Computed values

Q: What does r²SCAN+rVV10 give for Tl2CeSe2Cl2 (space group I4/mmm)?
A: The principal EFG component Vzz at the Tl site is -2.59 ×10²¹ V/m², the asymmetry parameter of the electric field gradient at Tl is 0.00, the principal EFG component Vzz at the Se site is 6.51 ×10²¹ V/m², the asymmetry parameter of the electric field gradient at Se is 0.44, the principal EFG component Vzz at the Cl site is 3.67 ×10²¹ V/m² and the asymmetry parameter of the electric field gradient at Cl is 0.00.